silver cadmium aluminum telluride (AgCd2AlTe4) (space group I-42m) | r2SCAN+rVV10 | constant-volume specific heat capacity at 298 K 0.220 J g⁻¹ K⁻¹
CaSeO4 (space group Cmce) | DFT-r2SCAN | constant-volume specific heat capacity at 298 K 0.602 J g⁻¹ K⁻¹